Formula  Method  Remark  Minimum energy thermochemically required for the reaction at 0 K [eV]
gas-phase dissociative electron attachment e⁻ + AuCl(PMe3) → Au(PMe3) + Cl⁻  ωB97M-V//ωB97X-D3(BJ)  not checked against measurements  1.13